First-principles data

| Formula | Symmetry | Method | Result |
|---|---|---|---|
| trigonal F2 P2 Zn3 | P3̄m1 | DFT (r2SCAN) | ρ 4.34 g/cm^3; ΔE vs. competing phases 263 meV per atom; cohesive energy (E_coh) 2.87 eV per atom; D(EF) 0.16 per eV per atom |
| tetragonal P4 Si1 Sr2 | I4̄2d | r2SCAN+rVV10 | ρ 3.28 g/cm^3; ΔE vs. competing phases 4 meV per atom; cohesive energy (E_coh) 4.18 eV per atom |